Formula & System & Theory & Remark & Theoretical mean energy of the Sb s level in the gap (above the valence band edge) [eV] & Theoretical bottom of the Sb s level in the gap (above the valence band edge) [eV] & Theoretical top of the Sb s level in the gap (above the valence band edge) [eV] & Filling of the Sb s level in the gap [%] & Share on Sb of the Sb s level in the gap [%] \\
\hline
antimony-doped β-Ga2O3 (C2/m) at a doping level of 6.3×10²⁰ cm⁻³ (1.67% of the gallium sites) & r2SCAN cell dimensions of the dopant-free crystal, periodic neutral dopants on 6-coordinate sites with O ligands, local point group m, spin-orbit effects excluded & TASK on r²SCAN geometries & not checked against measurements; another form is close in energy, and other methods may prefer it & 2.60 & 2.53 & 2.61 & 100 & 36 \\